Computed values

## Ti2MnIr2AgGa2 (P-4m2, No. 115)
r2SCAN results
ηQ(Ti): 0.16
principal EFG component Vzz at the Mn site: -0.07 ×10²¹ V/m²
ηQ(Mn): 0.00

## amorphous Cu70Co20Ca10
r2SCAN results
remark: a learned potential made the glass; the density missed its lab check
mean coordination by solid-angle shells: 12.057
mean bond length by solid-angle shells: 2.648 Å

## CaZnGa (P-6m2, No. 187)
r2SCAN results
luminous transmittance of a 10 nm thick film: 40 %

## Cu2ZnSnS4 (I-4), neutral Sn vacancy, Sn-rich
r2SCAN results
remark: ends as Cu on Sn's site beside a vacancy of Cu
E_f: 2.34 eV

## Cr2Mn2Fe2GeSi (P-4m2, No. 115)
r2SCAN+SOC results
magnetocrystalline anisotropy coefficient: 0.50 MJ/m³
magnetocrystalline anisotropy energy: 0.054 meV per magnetic atom
μ₀H_K: 2.1 T
magnetic hardness parameter √(K/(μ₀M_s²)): 1.31
theoretical (BH)_max: 73 kJ/m³

## HfTi2Bi (P4/mmm, No. 123)
r2SCAN results
remark: The state that began with all its spins parallel has lost its moments, and lies 21 meV per spin above this order in r2SCAN, which is far less than parallel spins do in the model. So its spins don't follow the model, and none of these values can be relied on
paramagnetic Curie temperature θp: -341 K

## CsAuSe4 (Cmcm, No. 63), 197Au Mössbauer spectroscopy
r2SCAN+rVV10 results
nuclear quadrupole splitting of Au: 4.05 mm/s
principal EFG component Vzz at the Au site: 38.2 ×10²¹ V/m²
ηQ(Au): 0.00

## GdMg (P4/mmm)
r2SCAN results
lowest plasmon excitation energy: 10.98 eV
spectral extent of optical hyperbolicity: 0.00 eV

## Cs4Au2O (C2/m)
r2SCAN results
principal EFG component Vzz at the Au site: 4.00 ×10²¹ V/m²
ηQ(Au): 0.12
absolute value of eQV_zz/h at the gold nucleus: 52.9 MHz
highest ν_NQR(Au): 26.5 MHz

## beta-sodium bisulphate, neutral point defect Va_S, at the S-rich extreme
r2SCAN results
E_f: 8.17 eV

## SiH (P-3m1, No. 164), at T = 300 K
r2SCAN+rVV10 results
median heat-carrier speed in the most thermally conductive direction: 3.6 km s⁻¹
median phonon scattering time for heat-carrying modes in the direction of best heat conduction: 7.0 ps

## LiRhP4O12 (C2/c, No. 15)
r2SCAN results
energy above hull (E_hull): 6 meV/atom

## BaCaO2 (Pnma, No. 62), point defect Cl_O, growth environment most conducive to this defect, lattice site 4c (0.16, 0.25, 0.75)
r2SCAN with HSE06 band edges results
remark: further charges may be stable
formation energy (EF = Eg/2): 0.30 eV

## NbRu2Ir (P4/mmm, No. 123)
r2SCAN results
absolute value of eQV_zz/h at the ruthenium nucleus: 12.5 MHz
highest ν_NQR(Ru): 3.33 MHz
principal EFG component Vzz at the Ir site: -4.01 ×10²¹ V/m²
ηQ(Ir): 0.00
absolute value of eQV_zz/h at the iridium nucleus: 79.1 MHz
highest ν_NQR(Ir): 39.6 MHz

## Sm2Tl (Pmmn, No. 59)
r2SCAN results
formation energy: -0.40 eV per atom

## Cu (001)–TiO2 (110) (rutile structure) interface
r2SCAN+rVV10 results
remark: this method failed a lab check: a work of adhesion's change between two substrates
separation work: 1.12 J/m²
W_adh (upper limit 2 × metal surface energy): 1.12 J/m²
Young–Dupré contact angle: 116 degrees